DFT results

Formula, Space group, Case, experiment, Functional, Remark, Computed energy band gap [eV]
CrI3, -, sheet, -, PW91, -, 1.3
Y2ScGaAlN5, Cm, -1.5% uniaxial strain along [100], -, PBEsol, -, 0.8
AlAs, -, "uniaxially strained by -3% along [111], zero transverse strain", "unstrained AlAs (zincblende, F-43m): band gap = 2.23 eV (0 K)", GW (G₀W₀@PBE), -, 1.9
PbCdSSe, R3m, -, -, PBE, -, 1.1
TiHfPb2O6, Pmm2, "(001) in-plane biaxial strain of +1.6%, no out-of-plane cell relaxation", -, r2SCANh, "doubtful: the step to a band edge, which was taken from another method's bands, may not hold here", 3.5
HfSiC2, P6_3mc, -, -, r²SCAN, -, 1.4
AlTi, P4/mmm, with the lattice vectors of MnAl, "unstrained AlTi (phase not stated): band gap = 0 eV (metallic, no gap)", LDA, -, 0.0
SbGaAlN3, Cc, -, -, HSE06@PBE, -, 2.4
GaN, Fmm2, at 1.5 GPa, "GaN (2H, P63mc) at ambient pressure: band gap = 3.39 eV (direct)", PBE, -, 0.7
AlBN2, Amm2, -, -, rev-vdW-DF2, -, 3.2
HgCdBr4, P-4m2, under biaxial strain of -1% in the (001) plane, -, PBE+D3(BJ), -, 1.7
AlB2Sb3, P-3m1, -, -, HSEsol, -, 0.0